Formula  Functional  Remark  Result
the reaction Al(CH3)Br* → Al(CH3)* + Br* on Mo(111)  harmonic transition-state theory on rev-vdW-DF2  this method missed its lab check on barriers  log10 of the forward rate constant in s⁻¹ (200 °C) 11.0; log10 of the forward rate constant in s⁻¹ (300 °C) 11.2; log10 of the forward rate constant in s⁻¹ (400 °C) 11.4; log10 of the backward rate constant in s⁻¹ (300 °C, per site at unit coverages) 7.6
Rh(CH2CHCH)(CO)2(a) → Rh(CO)2(a) + CH2CHCH(a) on the rhodium (211) surface  harmonic transition-state theory on rev-vdW-DF2  this method missed its lab check on barriers  log10 of the forward rate constant in s⁻¹ (200 °C) 10.1; log10 of the forward rate constant in s⁻¹ (300 °C) 10.6; log10 of the forward rate constant in s⁻¹ (400 °C) 11.0; log10 of the backward rate constant in s⁻¹ (300 °C, per site at unit coverages) 10.1
Al–Br bond cleavage in adsorbed AlBr on W(110), leaving Al* and Br*  harmonic transition-state theory on rev-vdW-DF2  this method missed its lab check on barriers; an earlier saddle may be higher  log10 of the forward rate constant in s⁻¹ (200 °C) 10.1; log10 of the forward rate constant in s⁻¹ (300 °C) 10.4; log10 of the forward rate constant in s⁻¹ (400 °C) 10.7; log10 of the backward rate constant in s⁻¹ (300 °C, per site at unit coverages) 7.8; log10 of the reaction probability per collision from the gas (300 °C) 0.0
*CH3O → *CH3 + *O on RuAl(100) (Al-terminated)  harmonic transition-state theory on rev-vdW-DF2  this method missed its lab check on barriers  log10 of the forward rate constant in s⁻¹ (200 °C) -3.5; log10 of the forward rate constant in s⁻¹ (300 °C) -0.3; log10 of the forward rate constant in s⁻¹ (400 °C) 1.8; log10 of the backward rate constant in s⁻¹ (300 °C, per site at unit coverages) -7.7
*CH3NH → *CH3N + *H on NbSi2(10-12) (Si-terminated)  harmonic transition-state theory on rev-vdW-DF2  this method missed its lab check on barriers  log10 of the forward rate constant in s⁻¹ (200 °C) 3.0; log10 of the forward rate constant in s⁻¹ (300 °C) 4.9; log10 of the forward rate constant in s⁻¹ (400 °C) 6.2; log10 of the backward rate constant in s⁻¹ (300 °C, per site at unit coverages) 2.2
dissociation of adsorbed CH3NH into adsorbed CH2NH and H on Ni/Si-terminated NiSi(010) (b < a < c setting)  harmonic transition-state theory on RPBE//rev-vdW-DF2  the barrier may be too low, as DFT didn't follow the whole path  log10 of the forward rate constant in s⁻¹ (200 °C) 5.3; log10 of the forward rate constant in s⁻¹ (300 °C) 6.6; log10 of the forward rate constant in s⁻¹ (400 °C) 7.6; log10 of the backward rate constant in s⁻¹ (300 °C, per site at unit coverages) 4.6
the reaction RuCl2(CO)3* + Al* → RuCl(CO)3* + AlCl* on Ru(0001)  harmonic transition-state theory on rev-vdW-DF2  this method missed its lab check on barriers  log10 of the forward rate constant in s⁻¹ (200 °C, per site at unit coverages) 9.9; log10 of the forward rate constant in s⁻¹ (300 °C, per site at unit coverages) 10.4; log10 of the forward rate constant in s⁻¹ (400 °C, per site at unit coverages) 10.7; log10 of the backward rate constant in s⁻¹ (300 °C, per site at unit coverages) 2.3
elementary step TaNCl2* → TaNCl* + Cl* on the N-terminated (10-11) surface of ε-phase TaN  harmonic transition-state theory on optB88-vdW//rev-vdW-DF2  the same calculation in rev-vdW-DF2 missed its lab check on barriers; no saddle, as the path falls straight to the products  log10 of the forward rate constant in s⁻¹ (200 °C) 8.5; log10 of the forward rate constant in s⁻¹ (300 °C) 9.2; log10 of the forward rate constant in s⁻¹ (400 °C) 9.7; log10 of the backward rate constant in s⁻¹ (300 °C, per site at unit coverages) 8.3